We ran r²SCAN on a Pb substitutional on Nb (Pb(Nb)) in rhombohedral lithium niobate (R3c) and found that its closest lead–oxygen distance, charge state +1 is 2.06 Å, its displacement of Pb from the lattice site in charge state +1 is 0.10 Å, its closest lead–oxygen distance, charge state -1 is 2.08 Å, its displacement of Pb from the lattice site in charge state -1 is 0.01 Å, its closest lead–oxygen distance, charge state -3 is 2.28 Å and its displacement of Pb from the lattice site in charge state -3 is 0.16 Å. When a Pb substitutional on Al (Pb(Al)) in rhombohedral lanthanum aluminate (R-3c) is calculated with HSE, the closest lead–oxygen distance, charge state +1 is 2.06 Å, the displacement of Pb from the lattice site in charge state +1 is 0.00 Å, the closest lead–oxygen distance, charge state -1 is 2.22 Å and the displacement of Pb from the lattice site in charge state -1 is 0.36 Å.